Simulation summary

r2SCAN predicts that intermetallic V₂Pd₅Pt₅ (space group C2/m) has a DOS at the Fermi level of 1.00 per eV per atom.

r2SCAN gives strontium magnesium platinum silicide (SrMg₂PtSi) (space group I4mm) a DOS at the Fermi level of 0.35 per eV per atom.

r2SCAN gives silver palladium platinum oxide (AgPdPt₂O₆) (space group Cmmm) a DOS at the Fermi level of 0.25 per eV per atom.

r2SCAN predicts that intermetallic Ti₆CrIr₅ (space group Cmmm) has a DOS at the Fermi level of 0.60 per eV per atom.

r2SCAN predicts that Sc4OsCd3 (space group P4/mmm) has a DOS at the Fermi level of 0.69 per eV per atom.

r²SCAN+rVV10 predicts that La₆Sb₂PTe₃ (space group C2/m) has a DOS at the Fermi level of 0.41 per eV per atom.

r2SCAN gives intermetallic NbPdAl (space group Cmcm) a DOS at the Fermi level of 0.55 per eV per atom.

r2SCAN gives intermetallic SrPtZn (space group Pnma) a DOS at the Fermi level of 0.30 per eV per atom.

r2SCAN predicts that Sr3Au6Sn2Si (space group P-3m1) has a DOS at the Fermi level of 0.35 per eV per atom.

r2SCAN gives barium silver zinc silicide (Ba₂AgZn₄Si₃) (space group P-4m2) a DOS at the Fermi level of 0.32 per eV per atom.

r2SCAN gives intermetallic Sr₂IrCuAl₄ (space group Amm2) a DOS at the Fermi level of 0.45 per eV per atom.

r2SCAN predicts that intermetallic Ca₆Pd₂Sn (space group Immm) has a DOS at the Fermi level of 0.42 per eV per atom.